Calculated properties

When the reaction Hf(NMe2)4 → HfC8H24N4(H)* (in which the surface's O-H bond parts, with what it took from the surface in brackets; Hf(NMe2)4 = tetrakis(dimethylamido)hafnium) at a full inhibitor layer of (3-aminopropyl)triethoxysilane (bound by APTES + H* → SiC7H18NO2* + C2H6O; 1.7 per nm²) on non-crystalline HfO₂ with 6.7 surface OH groups per square nanometer (1.19 nm² cell) is calculated with rev-vdW-DF2//r2SCAN+rVV10 (remark: not checked against measurements; one patch of a glass that a learned potential made), the reaction energy with the products still adsorbed, referenced to the separated reactants is -0.28 eV.